Computed values

(0001) surface of β-Si$_{3}$N$_{4}$ with NH$_{2}$ and NH coverages of 6.0 and 6.0 nm⁻², adsorbed product of the step N-InMe2* + NH3 → N-InMe(NH2)* + CH4 (earlier: InMe3 binds at N-H and loses Me as CH4), coverage = 0.67/nm2 by r²SCAN on r²SCAN+rVV10 geometries (remark: the product may have lower forms) → shift of the vacuum level by the adsorbate (relative to the adsorbate-free surface) 0.23 eV
α-cristobalite SiO2(101) with 2.4 OSiMe3 and 2.4 OH per nm², intact adsorbed AlMe3, coverage 0.61 per nm² by r²SCAN on r²SCAN+rVV10 geometries (remark: one of several forms of this termination) → shift of the vacuum level by the adsorbate (relative to the adsorbate-free surface) 0.36 eV
silicon (111) surface with one CH$_{3}$ bonded to every outermost atom, reacted H2O2 (split into H2O (with no bond to the surface) and O (on Si)), coverage = 0.87/nm2 by r²SCAN on r²SCAN+rVV10 geometries (remark: other products may be lower) → shift of the vacuum level by the adsorbate (relative to the adsorbate-free surface) 0.13 eV
amorphous Al$_{2}$O$_{3}$ with 7.2 F atoms/nm², intact adsorbed CHF3, coverage = 0.90/nm2 by r²SCAN on r²SCAN+rVV10 geometries (remark: one small patch, and a learned potential made the glass; the surface is metastable, as it has a lower form) → shift of the vacuum level by the adsorbate (relative to the adsorbate-free surface) -0.30 eV
pristine surface of amorphous InGaZnO$_{4}$, reacted ZnEt2 (split into C2H5Zn (on O) and C2H5 (on In)), coverage = 0.86/nm2 by r²SCAN on r²SCAN+rVV10 geometries (remark: one small patch, and a learned potential made the glass; other products may be lower) → shift of the vacuum level by the adsorbate (relative to the adsorbate-free surface) -0.61 eV
($\bar{1}$11)-oriented monoclinic HfO$_{2}$ after surface hydroxylation (2.3 × 10¹⁴ terminal and 2.3 × 10¹⁴ bridging OH groups/cm²), adsorbed product of the step O-H* + ZrCl4 → O-ZrCl3* + HCl, coverage = 0.76/nm2 by r²SCAN on r²SCAN+rVV10 geometries (remark: the product may have lower forms) → shift of the vacuum level by the adsorbate (relative to the adsorbate-free surface) 0.70 eV